Simulation summary

HSE06 ΔSCF on r2SCAN+rVV10 geometries gives a Ge atom (bonded to 4 H) of intact adsorbed GeH4 on fluorinated monoclinic HfO2(001), with 7.6 bridging F per nm² (coverage 0.95 per nm²) (remark: not checked against measurements; one of several forms of this termination; the surface is metastable, as it has a lower form; a 3p hole stands in for the 3d one) a ΔBE(Ge 3d5/2) vs. gas-phase GeH4 (reference Ge bonded to 4 H) of -0.20 eV.

HSE06 ΔSCF on r2SCAN+rVV10 geometries predicts that a Ge atom (in C6H18Cl2GeSbSi2; bonded to 2 Cl and Sb, and to O of the surface) of the adsorbed product of the step O-GeCl3* + Sb(SiMe3)3 → O-GeCl2(Sb(SiMe3)2)* + SiMe3Cl (earlier: GeCl4 binds at O-H and loses Cl as HCl) on α-cristobalite SiO2(101) slab with single (Q3) silanols at a coverage of 4.9 nm⁻² (coverage 0.61 × 10¹⁴ cm⁻²) (remark: not checked against measurements; a 3p hole stands in for the 3d one; the product may have lower forms; less sure, as electrons probably drifted into a level that the hole pulls down) has a ΔBE(Ge 3d5/2) vs. gas-phase GeCl4 (reference Ge bonded to 4 Cl) of -2.03 eV.